With LDA, we obtain for rock-salt BN a calculated VBM–CBM gap of 1.6 eV. Measurements on BN (hexagonal, P63/mmc) find a band gap of 6.4 eV (approximate).

Calculations on lutetium scandium indium sulfide (LuScIn4S8) (space group No. 12) with LDA yield a calculated VBM–CBM gap of 0.0 eV.

Calculations on SrZn5 (space group F-43m) with HSE06 yield a calculated VBM–CBM gap of 0.0 eV.

Calculations on LaBrI2 (space group No. 63) ((010)-plane biaxial strain: -3%) with B3PW91 yield a calculated VBM–CBM gap of 3.4 eV.

Calculations on Cu2HgGeS3Te (space group No. 8) with HSE06 yield a calculated VBM–CBM gap of 0.9 eV.

Calculations on magnesium iodide (MgI2) (space group No. 122) with LDA yield a calculated VBM–CBM gap of 3.2 eV.

Calculations on strontium lead fluoride (SrPbF4) (space group No. 166) with HSE06 yield a calculated VBM–CBM gap of 5.9 eV.

With PBEsol, we obtain for Cs2MgI2Cl2 (space group No. 139) a calculated VBM–CBM gap of 3.4 eV.

With r²SCAN0, we obtain for 2H-AlP (under 1.5 GPa pressure) a calculated VBM–CBM gap of 3.6 eV. In experiments on AlP (phase not stated) at ambient pressure, the band gap is 2.5 eV (at 0 or 4 K).

With HSE06, we obtain for LiNbO3-type LiTaO3 ((0001)-plane biaxial strain: +1.5%) a calculated VBM–CBM gap of 5.3 eV. Measurements on unstrained LiTaO3 (R3c) find a band gap of 4.8 eV.

Calculations on scandium tin selenide (Sc2SnSe) (space group No. 166) (fixed Sc2GeSe cell) with AM05 yield a calculated VBM–CBM gap of 0.0 eV.

With SCAN+rVV10, we obtain for Y2CN2O2 (space group No. 164) (sheared by +4.5% between the [11-20] and [1-100] axes) a calculated VBM–CBM gap of 4.1 eV.

Calculations on L10 MnPd (+1% axial strain in the [001] direction) with v2-sregTM yield a calculated VBM–CBM gap of 0.0 eV.

Calculations on strontium rhodium cobalt phosphide (SrRhCoP2) (space group No. 119) with LDA yield a calculated VBM–CBM gap of 0.0 eV.

With HSE06, we obtain for WMoCSi (space group No. 25) a calculated VBM–CBM gap of 0.0 eV.

With HSE06, we obtain for orthorhombic perovskite LaInO3 (-2.25% axial strain in the [100] direction) a calculated VBM–CBM gap of 4.4 eV.

With HSE06, we obtain for In3GaSb4 (space group Pm) a calculated VBM–CBM gap of 0.2 eV.

With HSE06, we obtain for NaF2H (space group P63/mmc) a calculated VBM–CBM gap of 9.2 eV.

Calculations on BaRhPO6 (space group No. 149) with LDA+SOC yield a calculated VBM–CBM gap of 0.0 eV.

With HSE06, we obtain for ordered Ga0.4In0.6As0.6Sb0.4 (space group No. 44) a calculated VBM–CBM gap of 0.2 eV.

Calculations on AuSiAs (space group R3m) (+1.5% uniaxial strain along [11-20]) with DD-RSH-CAM yield a calculated VBM–CBM gap of 1.2 eV.

Calculations on indium sulfide (In2S3) (space group No. 109) with WC yield a calculated VBM–CBM gap of 1.8 eV. Measurements on In2S3 (I41/amd) find a band gap of 2.1 eV.

With HSE12s, we obtain for nickel palladium zinc arsenide (NiPdZn2As2) (space group No. 115) (+1.5% axial strain in the [100] direction) a calculated VBM–CBM gap of 0.0 eV.

With r²SCAN+D3(BJ), we obtain for Ga2AlBP4 (space group No. 160) (-2.25% (11-20) biaxial strain, out-of-plane dimension fixed) a calculated VBM–CBM gap of 1.1 eV.

Calculations on barium scandium iron oxide (Ba2ScFeO6) (space group No. 225) with r²SCAN-L (remark: not the ground state) yield a calculated VBM–CBM gap of 0.3 eV.

Calculations on zinc tin selenide (Zn3SnSe4) (space group No. 121) with SCAN0 yield a calculated VBM–CBM gap of 2.0 eV.

With PBEsol, we obtain for RbAuH2I4 (space group I222) a calculated VBM–CBM gap of 2.3 eV.

With PBEsol+SOC, we obtain for the Fe-Co-Ni compound Fe2CoNi3 (space group No. 10) a calculated VBM–CBM gap of 0.0 eV.

With HSE06, we obtain for ordered Cd0.2Hg0.8S0.2Se0.8 (space group No. 119) a calculated VBM–CBM gap of 0.2 eV.

With DD-r²SCANH, we obtain for PbCd3SeTe3 (space group No. 25) a calculated VBM–CBM gap of 2.0 eV.

Calculations on Ba3Sc2ZrO9 (space group P-3m1) (+4.5% biaxial strain in the (11-20) plane, other dimensions held) with HSE06 yield a calculated VBM–CBM gap of 0.0 eV.

With TPSSh, we obtain for KHBr2 (space group No. 166) (-2.4% axial strain in the [1-100] direction) a calculated VBM–CBM gap of 5.6 eV.